Simulation summary

Substitutional Y on the Hf site (Y_{Hf}) in ferroelectric orthorhombic HfO2 (charge 0, spin 1/2, about C1 symmetry, nucleus: O with 3 Hf at 2.13 to 2.25 Å and 1 O at 2.34 Å, with the most spin) was studied in HSE06 (remark: a lower, rearranged state exists; the defect's images may have set the spin's place; the electron may be partly the host's own), where its isotropic ¹⁷O hyperfine constant A_iso equals -53.6 MHz, its uniaxial hyperfine constant b of the oxygen-17 nucleus (A∥ = a + 2b) equals -91.5 MHz, its ¹⁷O CQ equals -9.09 MHz, its asymmetry of the EFG tensor equals 0.07, its local spin population from Voronoi analysis equals 0.577 electrons and its s-projected spin magnetization within the atom's PAW sphere equals 0.011 electrons.